Simulation summary

SnSi2O6 (C222, no. 21) by PET-OMAD-S+D3(BJ) (machine-learned potential) → atomic volume 16 Å3/atom
Mo12NiAl3 (Pmmm, no. 47) by DFT-PBE → unit-cell edge length a 4.938 Å, unit cell dimension b 4.946 Å, unit-cell edge length c 9.912 Å
NbMoS4, sheet by DFT-PBEsol → enthalpy of formation -1.0 eV/atom
Ge9Si (R3m, no. 160) by DFT-PBEsol → lowest zone-centre optic mode frequency (negative when imaginary) 45.31 cm^-1